Calculated properties

formula, space group, method, result
GeAs4Te7, P-3m1, vdW-DF-cx, density 6.48 g/cm³; energy above competing phases 0 meV/atom
GdCuAs2, I4/mmm, DFT (r2SCAN), calculated band gap 0.00 eV